First-principles data

Compound & Space group & Method & net spin moment [μB/atom] \\
\hline
Zn4Si2O7(OH)2 & Imm2 & r2SCAN & 0.0 \\